First-principles data

Crystal, Space group, Case, Functional, Result
Sc4NiCu3 intermetallic, P4/mmm, -, PET-OMat-S (machine-learned potential), E_f -0.33 eV per atom
Zr3CoNi2Al3, P-62m, "(10-10) surface, 5.9 Å film", LDA, mean density of states in a window of roughly ±0.2 eV centred on E_F 1.062 states/eV per atom